Simulation summary

compound, symmetry, system, theory, remark, maximum zone-center phonon frequency (no LO-TO splitting) [1/cm]
hexagonal SrHgSn, P63mc, [0001] axis strained uniaxially by -1%, PBEsol, without LO-TO splitting, 141